First-principles data

GGA-PBEsol run on WSi2 (P4/mmm), lattice fixed to that of FeSi2 finished: lowest optical phonon at the zone centre (negative if imaginary) = 237.8 cm⁻¹
PET-OMat-S (machine-learned potential) run on Al4InSb5 (Cm) finished: lowest optical phonon at the zone centre (negative if imaginary) = 42.61 cm⁻¹